Computed values

bare Pt(111), etch step CH3F(g) → CH3 (on 1 Pt) + F (on 1 Pt) (CH3F breaking its C-F bond), 1.07 nm² cell / r²SCAN+rVV10 (remark: its electronic state is in doubt) / ΔE_ZPE for the barrier measured from the adsorbed state: -0.10 eV / ZPE correction to E_TS (referenced to separated reactants): -0.09 eV / ΔZPE_ads (before reaction): 0.01 eV / zero-point energy correction to the reaction energy, from separated reactants to product: -0.05 eV
the gas-phase dissociative electron attachment e⁻ + PhNMe2 → Ph + NMe2⁻, parent molecule: N,N-dimethylaniline / PBE0-D3(BJ)//ωB97X-D3(BJ) (remark: not checked against measurements) / thermochemical threshold E_th(0 K): 3.51 eV